Simulation summary

Formula	Symmetry	Case	Method	Remark	Result
Sc3Cu4Ge4	Immm	(110)-oriented surface	DFT (r2SCAN)	-	adsorption energy of whole NH3 in r2SCAN -1.22 eV
Ga-doped Ge (10^19.4 cm⁻³) grown at 900 °C	-	-	VASP (PBEsol with hybrid band edges)	-	log10 of the holes per cm³ 19.40; log10 of the solubility per cm³ 20.67; supersaturation -0.760 eV
Os2FeSi	Fm-3m	-	DFT (r2SCAN)	-	density 14.94 g/cm³; energy above competing phases 39 meV/atom; cohesive energy 6.56 eV/atom; states at Fermi level 0.55 per eV per atom
(1 N + 1 O + 2 H)/m-HfO2(−111) system in configuration 222152	-	-	our DFT code (PBEsol)	-	energy from the start -4.15 eV
KLiNb2O6	R3	-	HSE06+D3	-	formation energy -2.60 eV per atom
LaRhSb	F-43m	-	DFT (r2SCAN)	the magnetic order is undecided	net magnetic moment 0.18 μB per atom
MgPt6Cd	Fm-3m	(110)-oriented surface	DFT-PBE	-	work function 4.79 eV
Co20Ga3B6	Fm-3m	-	DFT (r2SCAN)	-	formation energy -0.12 eV per atom
LaPtIn	P-62m	-	r²SCAN+rVV10	-	density 10.50 g/cm³; energy above competing phases -64 meV/atom; cohesive energy 5.43 eV/atom; states at Fermi level 0.77 per eV per atom
rock-salt ZrSe	Fm-3m	-	DFT (r2SCAN)	-	formation energy -1.17 eV per atom
BaLaAu2Ge2	P-3m1	(01-12)-oriented surface	DFT-PBE	-	work function 3.56 eV
PbFCl-type CaHBr	-	-	r²SCAN+rVV10	-	formation energy -1.55 eV per atom